{"compound": "pristine AlN(11-20)", "system": "reaction GaCl3(g) → GaCl2* + Cl* (dissociative adsorption; GaCl2 goes to the Al atom and Cl to the N atom) at two bonded surface atoms (bare Al and bare N), simulation box cross-sectional area: 1.07 nm2", "method": "r²SCAN+rVV10", "remark": "charges from the smooth valence density", "Bader charge on the reacting N atom in the transition state [e]": -1.68, "Bader charge on the reacting Al atom in the transition state [e]": 2.41, "Bader charge on the reacting Ga atom in the transition state [e]": 0.79, "Bader charge on the reacting Cl atom in the transition state [e]": -0.33}